Simulation summary

| formula | symmetry | theory | V/N [Å³/atom] |
|---|---|---|---|
| YSc4N5 | I4/mmm, no. 139 | PBEsol | 12 |